Calculated properties

At the LAK ΔSCF on r2SCAN geometries level, an O atom (neighbours Ga at 1.98 Å (which has 5 O), In at 2.08 Å (4 O), In at 2.16 Å (6 O), In at 2.32 Å (7 O); 4.0 Å from the defect) at an O vacancy (charge +2; the missing O was bonded to 1 In, 2 Ga and 1 Zn; nearest metals Ga at 2.2 Å, Ga at 2.2 Å, In at 2.3 Å, Zn at 2.7 Å and In at 3.3 Å) in InGaZnO4 in the amorphous phase (remark: not checked against measurements; a learned potential made the glass; without the cell's charged background, about 0.2 eV higher per unit of positive charge) shows a ΔBE(O 1s) relative to the O mean in the defect-free film of -0.22 eV.